| formula | space group | functional | colour parameter L* | a* | CIELAB b* | C* (CIELAB color) |
|---|---|---|---|---|---|---|
| Ag₆ZnAl₅ | No. 12 | DFT-r2SCAN | 87 | 0.00 | -2 | 2 |